First-principles data

peroxide defect formed by hole self-trapping (charge state +2) in low-density a-InGaZnO4 (5.53 g/cm³), in a few-Å radius around an O site at the VB edge, original nearest neighbors Ga 1.84 Å, Zn 1.87 Å, Zn 1.91 Å / HISS (remark: a learned potential made the glass; not checked against measurements, and a related check on crystals missed; one site in one model) / (0/2+) thermodynamic transition level below the conduction band edge: 2.23 eV / (0/2+) thermodynamic transition level above the valence band edge: 1.33 eV